DFT results

Compound	Space group	Method	Atomic volume [Å^3/atom]
Be36Si(CN2)35N2	I-42m	r²SCAN	10